Sn6SSe2Te3 (C2/m) by DFT (PBE) → volume per atom 29.6 Å³/atom
Mg2CdSnO4 (Pm), at 2 GPa by HSE06@PBE → theoretical Eg (direct) 1.447 eV
In2PN (P-4m2) by DFT (PBE) → mass per unit volume 5.471 g cm⁻³, mean nearest-neighbor separation 2.326 Å, lattice parameter a 3.896 Å, lattice constant c 5.490 Å, avg. NN distance at the N site (4 neighbors) 2.263 Å
CdMnSeTe (R3m) by DFT-LDA (remark: not the ground state) → directionally averaged hole effective mass (harmonic mean) 0.138 m_0, highest spin moment of any atom 4.715 Bohr magnetons